Computed values

DFT-PBEsol gives BaSrRu2O6 (P63/mmc) (remark: doubtful: the cell and its end members may not have kept one structure) a formation energy referenced to the P63/mmc phases of BaRuO$_3$ and SrRuO$_3$ of -0.361 meV atom⁻¹.